Relaxed structures from a DFT study of an ordered monolayer of the carboxylic acid C11H5F17O2 (R-COOH → RCOO* + ½ H2, R = 1H,1H,2H,2H-perfluorodecyl) on bare Ni(111)

They can include metastable forms, forms that only their symmetry keeps from distorting, and reference structures, such as a clean host or a free molecule. Many lattices were held, and may come from another functional. Learned potentials proposed many of the starting structures, and made any amorphous part.

A slab (11 C, 17 F, 4 H, 24 Ni and 2 O atoms, net moment 15.6 μB), relaxed in rev-vdW-DF2 with the first 12 atoms held:
58
Lattice="-1.2251 6.366 0 -4.9006 0 0 0 0 42" pbc="T T F"
Ni -4.901 1.415 1
Ni -2.45 1.415 1
Ni -3.675 3.537 1
Ni -1.225 3.537 1
Ni -4.901 5.659 1
Ni -2.45 5.659 1
Ni -3.675 0.707 3.001
Ni -1.225 0.707 3.001
Ni -4.901 2.829 3.001
Ni -2.45 2.829 3.001
Ni -3.675 4.951 3.001
Ni -1.225 4.951 3.001
Ni -2.452 0.009 5.032
Ni -1.232 2.107 5.019
Ni -4.889 4.229 5.029
Ni -2.461 4.231 5.021
Ni -1.224 6.358 4.997
Ni -3.667 2.121 5.051
Ni -4.905 1.389 6.984
Ni -1.218 3.535 6.968
Ni -4.913 5.649 6.993
Ni -2.44 5.645 6.99
Ni -2.444 1.386 7.143
Ni -3.689 3.54 7.145
O -2.346 1.565 9.067
O -3.55 3.489 9.08
C -2.847 2.586 9.652
H -1.571 4.677 10.806
C -2.561 2.748 11.125
H -1.701 2.111 11.379
H -3.236 4.802 11.424
C -2.306 4.219 11.49
H -3.427 2.366 11.694
F -4.446 0.083 12.7
F -5.369 3.765 12.923
C -1.751 4.301 12.897
F -2.898 6.338 13.312
C -1.671 5.751 13.471
F -2.514 3.548 13.756
F -3.938 1.65 14.826
C -1.255 5.849 14.982
F -4.942 5.239 15.119
F -1.17 1.521 15.42
C -4.844 0.941 15.557
F -2.177 5.177 15.728
F -3.227 3.069 17.032
C -4.415 1.005 17.069
F -3.205 0.388 17.193
F -5.414 3.165 17.367
C -4.28 2.459 17.644
F -0.435 0.336 17.824
C -4.054 2.507 19.196
F -2.441 4.293 19.3
F -4.564 4.847 19.394
F -3.064 1.633 19.54
F -5.205 2.138 19.826
C -3.654 3.914 19.75
F -3.609 3.843 21.1

A slab (11 C, 17 F, 4 H, 24 Ni and 2 O atoms, net moment 15.7 μB), relaxed in rev-vdW-DF2 with the first 12 atoms held:
58
Lattice="-1.2251 6.366 0 -4.9006 0 0 0 0 42" pbc="T T F"
Ni -4.901 1.415 1
Ni -2.45 1.415 1
Ni -3.675 3.537 1
Ni -1.225 3.537 1
Ni -4.901 5.659 1
Ni -2.45 5.659 1
Ni -3.675 0.707 3.001
Ni -1.225 0.707 3.001
Ni -4.901 2.829 3.001
Ni -2.45 2.829 3.001
Ni -3.675 4.951 3.001
Ni -1.225 4.951 3.001
Ni -3.673 2.117 5.001
Ni -1.206 2.114 5.024
Ni -2.451 4.245 5.018
Ni -4.901 4.265 5.035
Ni -3.677 6.353 5.032
Ni -1.234 6.36 5.03
Ni -2.427 1.439 6.97
Ni -3.692 3.513 6.99
Ni -1.226 3.51 7.002
Ni -4.893 1.416 7.056
Ni -2.5 5.605 7.079
Ni -4.937 5.65 7.075
O -4.156 0.369 8.804
O -2.447 5.649 9.035
C -1.49 6.326 9.512
C -0.341 0.411 10.948
H -0.868 1.384 10.92
H -4.232 0.625 11.328
H -3.09 5.251 11.261
F -5.529 4.153 11.619
C -2.345 5.81 11.85
C -1.409 4.842 12.538
F -2.744 2.886 12.568
H -2.877 6.357 12.64
F -5.437 5.551 13.339
C -2.151 3.786 13.421
F -5.225 2.312 13.786
F -3.127 4.451 14.108
F -2.648 1.034 14.519
C -1.295 2.997 14.47
F -5.617 3.894 15.314
C -2.104 1.973 15.35
F -0.264 0.539 15.812
F -3.105 2.65 15.981
C -1.257 1.23 16.448
F -3.848 5.64 16.519
C -2.071 0.218 17.334
F -0.71 2.162 17.277
F -1.452 5.143 17.813
F -3.063 0.903 17.974
C -2.452 5.844 18.426
F -3.787 3.841 18.554
F -0.685 0.396 19.275
C -3.24 4.818 19.307
F -4.214 5.43 20.014
F -2.366 4.254 20.171

A slab (11 C, 17 F, 4 H, 24 Ni and 2 O atoms, net moment 15.7 μB), relaxed in rev-vdW-DF2 with the first 12 atoms held:
58
Lattice="-1.2251 6.366 0 -4.9006 0 0 0 0 42" pbc="T T F"
Ni -4.901 1.415 1
Ni -2.45 1.415 1
Ni -3.675 3.537 1
Ni -1.225 3.537 1
Ni -4.901 5.659 1
Ni -2.45 5.659 1
Ni -3.675 0.707 3.001
Ni -1.225 0.707 3.001
Ni -4.901 2.829 3.001
Ni -2.45 2.829 3.001
Ni -3.675 4.951 3.001
Ni -1.225 4.951 3.001
Ni -3.674 2.114 4.998
Ni -1.225 2.116 5
Ni -2.454 4.245 5.013
Ni -4.902 4.257 5.034
Ni -1.227 6.349 5.036
Ni -3.675 6.344 5.058
Ni -4.907 1.425 6.98
Ni -2.447 1.424 6.995
Ni -3.686 3.503 6.993
Ni -1.227 3.503 6.993
Ni -2.458 5.621 7.095
Ni -4.904 5.663 7.138
O -2.343 5.407 9.011
O -5.058 5.987 9.054
C -1.287 5.794 9.616
H -0.755 0.725 11.106
C -1.431 6.133 11.082
H -2.9 4.517 11.229
H -5.342 6.326 11.519
F -5.382 3.463 11.749
C -2.231 5.093 11.888
C -1.304 4.154 12.63
H -2.855 5.59 12.644
F -2.636 2.195 12.664
C -2.053 3.103 13.515
F -5.373 4.889 13.452
F -5.119 1.643 13.91
F -3.036 3.77 14.189
F -2.536 0.348 14.63
C -1.201 2.325 14.578
F -0.638 3.231 15.423
C -2.008 1.299 15.458
F -1.39 6.241 15.948
F -3.021 1.972 16.075
C -1.162 0.573 16.569
F -3.744 4.977 16.667
F -0.621 1.518 17.388
C -3.199 5.936 17.468
F -1.353 4.505 17.979
F -2.97 0.262 18.096
C -2.354 5.218 18.576
F -3.678 3.211 18.742
F -1.815 6.154 19.408
C -3.142 4.208 19.477
F -4.122 4.829 20.166
F -2.269 3.67 20.359

A slab (11 C, 17 F, 4 H, 28 Ni and 2 O atoms, net moment 17.9 μB), relaxed in rev-vdW-DF2 with the first 14 atoms held:
62
Lattice="4.9006 4.244 0 -6.1257 2.122 0 0 0 42" pbc="T T F"
Ni -2.45 1.415 1
Ni 0 1.415 1
Ni -3.675 3.537 1
Ni -1.225 3.537 1
Ni 1.225 3.537 1
Ni 3.675 3.537 1
Ni 0 5.659 1
Ni -1.225 0.707 3.001
Ni -4.901 2.829 3.001
Ni -2.45 2.829 3.001
Ni 0 2.829 3.001
Ni 2.45 2.829 3.001
Ni -1.225 4.951 3.001
Ni 1.225 4.951 3.001
Ni -6.114 2.12 5.03
Ni -3.689 2.119 5.027
Ni -1.23 2.119 4.997
Ni 1.223 2.14 5.032
Ni -2.451 4.246 4.997
Ni 2.44 4.236 5.033
Ni 0.009 4.252 5.044
Ni -2.436 1.424 6.993
Ni -0.014 1.421 6.99
Ni -3.662 3.541 6.991
Ni -1.245 3.526 6.974
Ni 3.678 3.536 6.994
Ni 1.238 3.526 7.146
Ni -0.002 5.68 7.128
O 1.049 3.555 9.08
O -0.047 5.543 9.054
C 0.391 4.495 9.639
H -0.968 3.762 11.051
C -0.015 4.324 11.086
H 1.327 2.646 11.45
F 3.053 4.55 11.373
H -0.252 5.309 11.506
C 0.957 3.543 11.97
C 2.156 4.367 12.409
F -3.135 1.386 12.817
H 0.427 3.218 12.877
F 0.159 0.435 13.248
F -2.766 4.595 13.177
C 2.91 3.699 13.605
C 4.118 4.485 14.225
F -1.227 1.461 14.642
F 1.989 3.499 14.601
F -0.791 4.699 14.971
F -4.087 2.685 15.197
C -1.312 5.875 15.437
C -5.057 2.448 16.127
F 3.871 3.477 16.383
F 0.563 1.518 16.559
F 0.933 4.733 16.977
F -2.196 2.609 17.05
C -4.402 1.725 17.362
C -3.184 2.494 17.985
F -0.449 5.82 18.334
F -3.584 3.742 18.365
F 2.812 4.816 18.937
C -2.542 1.809 19.239
F -1.495 2.566 19.641
F -3.425 1.718 20.254

A slab (11 C, 17 F, 4 H, 28 Ni and 2 O atoms, net moment 17.9 μB), relaxed in rev-vdW-DF2 with the first 14 atoms held:
62
Lattice="4.9006 4.244 0 -6.1257 2.122 0 0 0 42" pbc="T T F"
Ni -2.45 1.415 1
Ni 0 1.415 1
Ni -3.675 3.537 1
Ni -1.225 3.537 1
Ni 1.225 3.537 1
Ni 3.675 3.537 1
Ni 0 5.659 1
Ni -1.225 0.707 3.001
Ni -4.901 2.829 3.001
Ni -2.45 2.829 3.001
Ni 0 2.829 3.001
Ni 2.45 2.829 3.001
Ni -1.225 4.951 3.001
Ni 1.225 4.951 3.001
Ni -6.113 2.12 5.031
Ni -3.674 2.115 5.05
Ni -1.237 2.116 5.037
Ni 1.222 2.128 4.999
Ni -2.453 4.247 5.001
Ni -0.006 4.26 5.028
Ni 2.451 4.261 5.025
Ni 0.008 1.431 6.997
Ni -1.231 3.542 6.998
Ni 1.222 3.522 6.984
Ni 3.668 3.53 6.99
Ni -3.676 3.562 6.99
Ni -2.432 1.415 7.147
Ni -0.018 5.666 7.131
O -2.554 1.322 9.081
O 0.079 5.687 9.057
C -3.694 1.353 9.654
H 2.836 4.13 11.213
C 1.147 5.522 11.162
F -0.504 1.842 11.27
H 0.249 4.937 11.416
H -3.946 2.297 11.537
C 2.369 4.9 11.847
C -1.428 1.623 12.269
F -1.935 2.863 12.615
H 2.017 4.403 12.762
F 1.49 1.954 13.108
F 4.656 4.041 13.205
C -0.683 1.059 13.526
C 0.534 1.868 14.087
F 0.115 3.131 14.393
F -1.612 0.955 14.529
F -4.438 2.117 14.997
F -2.787 4.356 15.043
C 1.202 1.22 15.362
C -3.749 4.175 15.994
F 0.248 1.055 16.322
F 1.886 3.27 16.372
F -2.647 2.256 16.916
F -0.878 4.361 16.892
C -3.083 3.505 17.254
C -1.862 4.298 17.836
F -4.025 3.393 18.237
F 3.87 3.443 18.156
F -0.784 2.417 18.888
C -1.219 3.674 19.12
F -0.159 4.44 19.471
F -2.096 3.654 20.146

A slab (11 C, 17 F, 4 H, 28 Ni and 2 O atoms, net moment 17.9 μB), relaxed in rev-vdW-DF2 with the first 14 atoms held:
62
Lattice="4.9006 4.244 0 -6.1257 2.122 0 0 0 42" pbc="T T F"
Ni -2.45 1.415 1
Ni 0 1.415 1
Ni -3.675 3.537 1
Ni -1.225 3.537 1
Ni 1.225 3.537 1
Ni 3.675 3.537 1
Ni 0 5.659 1
Ni -1.225 0.707 3.001
Ni -4.901 2.829 3.001
Ni -2.45 2.829 3.001
Ni 0 2.829 3.001
Ni 2.45 2.829 3.001
Ni -1.225 4.951 3.001
Ni 1.225 4.951 3.001
Ni -6.115 2.122 5.028
Ni -3.688 2.123 5.024
Ni -1.23 2.121 4.997
Ni 1.222 2.143 5.038
Ni -2.451 4.248 4.998
Ni 2.437 4.238 5.037
Ni 0.009 4.252 5.046
Ni -2.437 1.427 6.994
Ni -0.017 1.425 6.992
Ni -3.662 3.546 6.994
Ni -1.246 3.528 6.978
Ni 3.674 3.539 6.996
Ni -0.003 5.683 7.109
Ni 1.234 3.528 7.175
O -0.028 5.584 9.027
O 1.028 3.582 9.114
C 0.383 4.546 9.651
H -1.179 6.22 10.917
C 0.012 4.419 11.114
H -0.73 3.599 11.158
H 0.886 4.069 11.684
C -0.577 5.714 11.686
H -4.679 2.164 11.99
F -1.529 1.049 12.507
F -2.557 4.671 12.496
C -1.473 5.453 12.874
C -0.811 0.408 13.496
F 0.258 1.197 13.823
F -0.803 4.754 13.855
F -2.942 2.288 14.432
F 2.059 3.783 14.377
C 3.163 4.5 14.752
C -2.222 1.616 15.383
F -1.128 2.357 15.717
F 3.844 3.801 15.705
F -4.305 3.508 16.349
F 0.687 4.956 16.349
C -3.116 1.456 16.67
C -3.602 2.816 17.295
F 2.512 5.036 17.617
F -2.508 3.547 17.658
F -5.654 1.984 18.214
F 0.455 2.648 18.326
C -4.521 2.662 18.557
C 1.15 1.893 19.206
F -3.857 1.958 19.52
F 2.209 2.601 19.653
F 0.346 1.608 20.255

A slab (11 C, 17 F, 4 H, 32 Ni and 2 O atoms, net moment 20.7 μB), relaxed in rev-vdW-DF2 with the first 16 atoms held:
66
Lattice="-7.3508 4.244 0 -2.4503 -4.244 0 0 0 42" pbc="T T F"
Ni -2.45 -2.829 1
Ni -6.126 -0.707 1
Ni -3.675 -0.707 1
Ni -1.225 -0.707 1
Ni -7.351 1.415 1
Ni -4.901 1.415 1
Ni -2.45 1.415 1
Ni -6.126 3.537 1
Ni -4.901 -1.415 3.001
Ni -2.45 -1.415 3.001
Ni -8.576 0.707 3.001
Ni -6.126 0.707 3.001
Ni -3.675 0.707 3.001
Ni -1.225 0.707 3.001
Ni -7.351 2.829 3.001
Ni -4.901 2.829 3.001
Ni -3.677 -2.122 5.006
Ni -7.359 0 5.018
Ni -4.903 0.015 5.028
Ni -2.445 -0.001 5.008
Ni -8.573 2.122 5.011
Ni -3.685 2.116 5.021
Ni -7.335 4.233 5.049
Ni -6.117 2.127 5.055
Ni -4.889 -2.834 7.002
Ni -2.468 -2.813 7.014
Ni -6.109 -0.711 6.958
Ni -3.666 -0.719 7.006
Ni -1.244 -0.702 7.023
Ni -7.37 1.428 6.993
Ni -8.593 -0.685 7.145
Ni -4.9 1.391 7.134
O -8.162 -0.601 9.033
O -4.837 1.551 9.065
C -5.053 2.7 9.592
H -4.853 -1.148 10.073
H -2.862 1.478 10.671
C -5.385 -1.687 10.876
C -6.865 -1.264 10.932
H -6.975 -0.194 11.157
F -2.484 -1.318 11.301
H -4.941 2.406 11.712
F -3.277 -3.287 11.939
C -4.689 -1.388 12.184
C -3.231 -1.957 12.26
F -4.613 -0.016 12.383
F -7.629 2.485 12.854
F -5.409 -1.904 13.236
F -8.469 0.523 13.449
C -2.532 -1.805 13.659
C -8.427 1.851 13.765
F -2.484 -0.475 13.962
F -5.527 2.051 14.442
F -3.296 -2.446 14.589
F -6.37 0.083 15.027
C -7.787 1.999 15.203
C -6.337 1.411 15.336
F -7.74 3.326 15.517
F -3.406 1.481 16.02
F -8.585 1.36 16.103
F -4.294 -0.401 16.728
C -5.698 1.557 16.762
C -4.265 0.938 16.906
F -5.6 2.881 17.074
F -6.492 0.943 17.686
F -3.818 1.198 18.157

A slab (11 C, 17 F, 4 H, 32 Ni and 2 O atoms, net moment 20.7 μB), relaxed in rev-vdW-DF2 with the first 16 atoms held:
66
Lattice="-7.3508 4.244 0 -2.4503 -4.244 0 0 0 42" pbc="T T F"
Ni -2.45 -2.829 1
Ni -6.126 -0.707 1
Ni -3.675 -0.707 1
Ni -1.225 -0.707 1
Ni -7.351 1.415 1
Ni -4.901 1.415 1
Ni -2.45 1.415 1
Ni -6.126 3.537 1
Ni -4.901 -1.415 3.001
Ni -2.45 -1.415 3.001
Ni -8.576 0.707 3.001
Ni -6.126 0.707 3.001
Ni -3.675 0.707 3.001
Ni -1.225 0.707 3.001
Ni -7.351 2.829 3.001
Ni -4.901 2.829 3.001
Ni -3.675 -2.125 5.006
Ni -7.358 -0.002 5.02
Ni -4.902 0.011 5.024
Ni -2.444 -0.003 5.008
Ni -8.571 2.121 5.011
Ni -3.684 2.113 5.02
Ni -6.116 2.125 5.054
Ni -7.332 4.232 5.051
Ni -4.886 -2.836 7.002
Ni -2.463 -2.816 7.016
Ni -6.107 -0.715 6.957
Ni -3.663 -0.723 7.004
Ni -1.239 -0.704 7.02
Ni -7.369 1.427 6.993
Ni -4.898 1.386 7.123
Ni -8.588 -0.688 7.152
O -8.157 -0.625 9.045
O -4.853 1.518 9.052
C -5.061 2.662 9.594
H -4.868 -1.176 10.052
H -2.851 1.431 10.619
C -5.383 -1.74 10.85
C -6.867 -1.335 10.936
F -2.478 -1.382 11.246
H -6.987 -0.275 11.199
H -4.928 2.3 11.7
F -3.263 -3.358 11.879
C -3.215 -2.029 12.208
C -4.673 -1.462 12.153
F -4.599 -0.093 12.374
F -7.607 2.417 12.768
F -5.381 -1.998 13.203
F -8.433 0.452 13.371
C -2.501 -1.884 13.599
C -8.393 1.78 13.687
F -2.456 -0.555 13.909
F -5.488 1.984 14.338
F -3.254 -2.532 14.533
F -6.325 0.016 14.934
C -7.74 1.932 15.117
C -6.289 1.345 15.24
F -7.69 3.26 15.428
F -3.354 1.404 15.91
F -8.532 1.297 16.027
F -4.248 -0.468 16.638
C -5.642 1.496 16.66
C -4.212 0.872 16.804
F -5.537 2.821 16.964
F -6.434 0.891 17.592
F -3.761 1.14 18.051

A slab (11 C, 17 F, 4 H, 32 Ni and 2 O atoms, net moment 20.9 μB), relaxed in rev-vdW-DF2 with the first 16 atoms held:
66
Lattice="-2.4503 8.488 0 -4.9006 0 0 0 0 42" pbc="T T F"
Ni -4.901 1.415 1
Ni -2.45 1.415 1
Ni -3.675 3.537 1
Ni -1.225 3.537 1
Ni -4.901 5.659 1
Ni -2.45 5.659 1
Ni -6.126 7.781 1
Ni -3.675 7.781 1
Ni -3.675 0.707 3.001
Ni -1.225 0.707 3.001
Ni -4.901 2.829 3.001
Ni -2.45 2.829 3.001
Ni -6.126 4.951 3.001
Ni -3.675 4.951 3.001
Ni -4.901 7.073 3.001
Ni -2.45 7.073 3.001
Ni -2.444 0.009 5.038
Ni -0.012 0 5.022
Ni -3.674 2.116 5.032
Ni -1.242 2.117 5.037
Ni -4.902 4.244 5.008
Ni -2.453 4.246 5.006
Ni -6.125 6.369 4.998
Ni -3.676 6.386 5.039
Ni -4.906 1.433 6.991
Ni -3.682 3.562 7.005
Ni -1.224 3.554 7.013
Ni -4.907 5.648 7.006
Ni -2.443 5.644 7.004
Ni -6.133 7.757 6.956
Ni -2.46 1.441 7.133
Ni -3.657 7.769 7.141
O -2.75 1.139 9.024
O -3.828 7.822 9.076
C -2.268 0.099 9.593
H -6.416 6.508 10.07
H -4.79 6.085 10.676
C -5.683 6.695 10.876
C -5.294 8.183 10.929
H -3.708 0.338 11.15
F -2.705 4.407 11.433
H -4.534 8.34 11.711
F -5.45 4.054 11.797
C -6.299 6.249 12.18
C -1.658 4.706 12.266
F -2.612 6.889 12.383
F -1.419 1.91 13.214
F -3.555 2.499 13.155
F -5.484 6.598 13.235
C -1.957 4.183 13.715
C -2.378 2.674 13.823
F -2.955 4.949 14.242
F -5.725 4.345 14.457
F -4.068 0.419 14.695
F -4.364 8.401 14.92
C -2.561 2.17 15.307
C -2.941 0.651 15.431
F -3.537 2.922 15.89
F -1.395 2.355 15.988
F -2.245 6.845 16.33
F -5.023 6.339 16.581
C -3.2 0.157 16.896
C -6.023 7.129 17.023
F -4.227 0.871 17.439
F -2.077 0.357 17.644
F -6.242 6.858 18.331
